Simulation summary

According to HSE06 on r2SCAN geometries, a Ga atom (bonded to 4 O; 2.51 Å from the defect) at an O vacancy holding two H (charge +2; as one H on metal and a hydroxyl; the missing O was bonded to 2 In and 1 Zn; nearest metals In at 2.1 Å, In at 2.1 Å, Zn at 2.6 Å, Zn at 3.6 Å and Zn at 3.6 Å) in amorphous InGaZnO4 with a low mass density of 5.53 g cm⁻³ (remark: such values missed their lab check; a learned potential made the glass) has a ⁷¹Ga QCC (C_Q) of -18.9 MHz.